Simulation summary

Crystal & Space group & Case & Functional & Ionisation energy I at the semilocal level [eV] & EA (semi-local DFT) [eV] \\
\hline
zinc blende AlP & F-43m & (110)-oriented surface, atoms: as cut & r2SCAN+rVV10 & 5.34 & 3.47 \\